At the RPBE level, InP (P63mc, no. 186) (wurtzite structure, in tension along [2-1-10], other stresses relaxed) shows a Cauchy stress at 1% tensile strain of 0.79 GPa, a Cauchy stress at 2.5% tensile strain of 1.92 GPa, a Cauchy stress at 5% tensile strain of 3.61 GPa, a Cauchy stress at 7.5% tensile strain of 5.10 GPa, a Cauchy stress at 10% tensile strain of 6.31 GPa and a Cauchy stress at 12.5% tensile strain of 7.29 GPa.

According to DFT (r2SCAN), an ordered alloy with Ir on 1 of 8 Ti sites in TiN (Fm-3m, no. 225) (neutral Ti7IrN8 cell of symmetry Fm-3m, in tension along [100], other stresses relaxed) has a Cauchy stress at 1% tensile strain of 3.19 GPa, a Cauchy stress at 1.75% tensile strain of 4.34 GPa, a Cauchy stress at 2.5% tensile strain of 4.51 GPa, a Cauchy stress at 5% tensile strain of 6.64 GPa, a Cauchy stress at 7.5% tensile strain of 8.62 GPa and a Cauchy stress at 10% tensile strain of 12.6 GPa.

At the RPBE level, MgF2 (P42/mnm) (rutile-type structure, in tension along [100], other stresses relaxed) shows a Cauchy stress at 15% tensile strain of 9.70 GPa, a Cauchy stress at 17.5% tensile strain of 10.5 GPa, a Cauchy stress at 20% tensile strain of 10.8 GPa, a Cauchy stress at 22.5% tensile strain of 10.8 GPa and a Cauchy stress at 25% tensile strain of 10.5 GPa.

At the DFT (PBEsol) level, SiO2 (P42/mnm, no. 136) (rutile-type structure, in tension along [001], other stresses relaxed) shows a Cauchy stress at 1% tensile strain of 5.81 GPa, a Cauchy stress at 2.5% tensile strain of 13.8 GPa, a Cauchy stress at 5% tensile strain of 25.5 GPa, a Cauchy stress at 7.5% tensile strain of 35.2 GPa, a Cauchy stress at 10% tensile strain of 43.1 GPa and a Cauchy stress at 12.5% tensile strain of 49.5 GPa.

According to DFT (r2SCAN), FeAl (Pm-3m, no. 221) (in tension along [100], other stresses relaxed) (remark: a lower, probably false magnetic state was set aside; run without spin, though a magnetic state lies lower at the highest stress) has a Cauchy stress at 1% tensile strain of 1.96 GPa, a Cauchy stress at 2.5% tensile strain of 4.71 GPa and a Cauchy stress at 5% tensile strain of 8.78 GPa.

According to DFT (PBEsol), an ordered alloy with Ti on 1 of 16 W sites in W (Im-3m, no. 229) (neutral W15Ti cell of symmetry Pm-3m, in tension along [100], other stresses relaxed) has a Cauchy stress at 1% tensile strain of 4.23 GPa, a Cauchy stress at 2.5% tensile strain of 10.0 GPa, a Cauchy stress at 5% tensile strain of 17.8 GPa, a Cauchy stress at 7.5% tensile strain of 23.6 GPa, a Cauchy stress at 10% tensile strain of 27.5 GPa and a Cauchy stress at 12.5% tensile strain of 30.1 GPa.

At the DFT (PBEsol) level, SiC (F-43m, no. 216) (in tension along [221], other stresses relaxed) shows a Cauchy stress at 1% tensile strain of 4.87 GPa, a Cauchy stress at 2.5% tensile strain of 11.8 GPa, a Cauchy stress at 5% tensile strain of 22.0 GPa, a Cauchy stress at 7.5% tensile strain of 30.9 GPa, a Cauchy stress at 10% tensile strain of 38.1 GPa and a Cauchy stress at 12.5% tensile strain of 43.7 GPa.